DFT results

PBEsol ΔSCF on r2SCAN+rVV10 geometries predicts that a C atom (bonded to H, C and S, and to Ru of the surface; one of 2 alike) of intact adsorbed thiophene on clean (110)-oriented RuAl surface (at a coverage of 1.00/nm²) (remark: not checked against measurements; at best metastable, as a reacted form is lower) has a core-level C 1s binding-energy shift (relative to C bonded to H, C and S in gaseous thiophene, after adding the adsorbate-free surface's work function) of -1.61 eV.
r²SCAN predicts that an interstitial N2 in amorphous InGaZnO_x (In:Ga:Zn = 1:2:1) (charge state 0, molecular N2, neither N atom bonded to a metal) (remark: a learned potential made the glass) has a N–N bond distance of 1.095 Å, a highest local vibrational mode frequency of the defect (harmonic, frozen host) of 2379 cm⁻¹ and an avg. Bader charge per atom of that N of -0.04 e.
scalar-relativistic LDA gives the isolated neutral H–Ge diatomic system (lowest state found, impact parameter b = 0, vs. Ecm) (remark: not checked against measurements) a minimum interatomic separation R_min in a collision at 1000 eV of 0.1647 Å and a minimum interatomic separation R_min in a collision at 3000 eV of 0.0843 Å.
ωB97X-D3(BJ) predicts that the transition state of the gas-phase ligand metathesis of SiBr4 with AlH(CH3)2 yielding SiHBr3 and Al(CH3)2Br (spin multiplicity 1, reaction step 1/2) has a Si–Br separation for the bond that undergoes scission in the reaction of 2.25 Å, a Si-Br Mayer bond order (bond broken by the reaction) of 1.02, an Al–H separation for the bond that undergoes scission in the reaction of 1.61 Å, an Al-H Mayer bond order (bond broken by the reaction) of 0.73, a separation of the silicon and hydrogen atoms between which the reaction forms a bond of 2.24 Å and a MBO of the Si–H bond that forms in the reaction of 0.19.
HSE06 on r2SCAN geometries gives an O atom (bonded to 3 Zn; 3.26 Å from the defect) at an O vacancy holding one H (charge +1; as H on metal; the missing O was bonded to 4 Zn; nearest metals Zn at 1.7 Å, Zn at 2.1 Å, Zn at 2.7 Å, Zn at 2.7 Å and Ga at 3.2 Å) in amorphous oxide of Ga and Zn in the atomic ratio 1:5 (remark: such values missed their lab check; a learned potential made the glass) a ¹⁷O quadrupolar coupling constant C_Q of 4.65 MHz.
HSE06 + Boltzmann transport with a constant mean free path gives trigonal LaGeI (P-3m1, #164) (r2SCAN lattice parameters and atomic positions) (remark: not checked against measurements; without dispersion, so weakly bound layers or chains may lie too far apart) a transverse ordinary magnetoresistance Δρ/ρ0 (three-axis mean, B × mean free path = 100 T·nm) of 1.8 %, a transverse ordinary magnetoresistance Δρ/ρ0 (three-axis mean, B × mean free path = 1000 T·nm) of 79 %, an orbital contribution to the longitudinal magnetoresistance at Bλ = 100 T nm, averaged over x, y and z of 1.2 % and an orbital contribution to the longitudinal magnetoresistance at Bλ = 1000 T nm, averaged over x, y and z of 8.9 %.
transition-state theory on optB88-vdW//r2SCAN+rVV10 (no better than guessing on published processes) gives the initial uptake of bis(ethylcyclopentadienyl)ruthenium after the inhibitor butanethiol (100 Pa; a full layer wherever it stays) on wurtzite CoO(0001) with 5.7 bridging OH per nm² (a model of cobalt's native oxide) versus methylated amorphous SiO2 (a model of SiOCH), with 2.8 Si-CH3 and 1.4 OH per nm² (under 10 Pa of precursor) (remark: r2SCAN+rVV10 missed its lab check on sticking probabilities; first steps on ideal surfaces, not a film's selectivity; one patch of a glass that a learned potential made; the slab may have a lower form; this approach missed its lab check on selectivity; this method nearly closes the oxide's gap; uptake on SiOCH may be too high; uptake on oxidised Co may be too low) a decimal log of the ratio of uptake rates on oxidized Co and on SiOCH at 250 °C of -48.7 and a decimal log of the ratio of uptake rates on oxidized Co and on SiOCH at 350 °C of -41.7.
r2SCAN+rVV10 predicts that monoclinic (P21/c) ZrO2 with Y on 6.25% and Sc on 6.25% of cation sites and compensating vacancies on 3.12% of O sites (σ = 0, single SQS configuration, Zr28Y2Sc2O62) has a mean static relative permittivity at constant strain of 19.1, a smallest eigenvalue of the static εr tensor at zero strain change of 16.5, an intermediate principal static dielectric constant at constant strain of 19.5 and a largest principal static relative permittivity ε^S of 21.2.
r2SCAN+rVV10//rev-vdW-DF2 predicts that the loss of one Cl atom from adsorbed Al(CH3)Cl to the Al/Co-terminated CoAl(110) surface, leaving Al(CH3)* and Cl* (remark: the same calculation in rev-vdW-DF2 missed its lab check; the slab's lower magnetic state isn't used) has a forward activation barrier from the adsorbed reactant of 0.10 eV.
r2SCAN on HSE06 geometries predicts that Fe_Ti in rutile titanium dioxide (charge 0, spin 2, about D2h symmetry, nucleus: Ti with 6 O at 1.93 to 1.99 Å, 2.9 Å from the atom with the most spin, mean of 2 alike) has a local spin population from Voronoi analysis of 0.015 electrons.
r2SCAN+rVV10 gives a freestanding Hf0.5Zr0.5O2 membrane with (001) faces and 2 cation layers, derived from the polar oIII polymorph (Pca2_1) (pristine surfaces, after in-plane lattice relaxation, polar axis [001], Hf and Zr occupying alternate planes, areas and face polarity assigned from the unrelaxed cut) (remark: not checked against measurements; the film left that phase as it relaxed, and what it became depends on the search) a layer-resolved ECoN, cation layer 1 from the positive (P+) polar surface of 4.9 and a layer-resolved ECoN, cation layer 2 from the positive (P+) polar surface of 4.9.
r2SCAN+rVV10//rev-vdW-DF2 gives the HCOOH* + Br* → HCOO* + HBr* step on the (321) surface of Mo (remark: the same calculation in rev-vdW-DF2 missed its lab check) an activation barrier from reactants adsorbed at infinite separation of 1.65 eV.